DFT results

N12 run on Pt₃Ni₅Zr [#44] (remark: doubtful: it includes the strain energy of another functional's geometry) finished: formation energy referenced to the I4/mmm phases of ZrPt₈ and ZrNi₈ = -56.39 meV/atom